DFT results

Compound; Symmetry; Theory; Electrons per atom (filled shells, Nb 4d); Band centre from the valence band top (filled shells, Nb 4d) [eV]; Electrons per atom (filled shells, Ru 4d); Band centre from the valence band top (filled shells, Ru 4d) [eV]; Electrons per atom (filled shells, Bi 6s); Band centre from the valence band top (filled shells, Bi 6s) [eV]
Nb2Ru2BiAs (niobium ruthenium bismuth arsenide); Pm, monoclinic; r2SCAN; 4.1; -2.24; 7.5; -2.49; 1.5; -11.72